## PbPtCo2O4 in P2/m, No. 10
GGA-PBE results
ΔE_f: -0.8 eV atom⁻¹

## PbCd3Se4 in Cm, No. 8
PW91 results
remark: doubtful: it includes the strain energy of another functional's geometry
ΔE_f: -0.5 eV atom⁻¹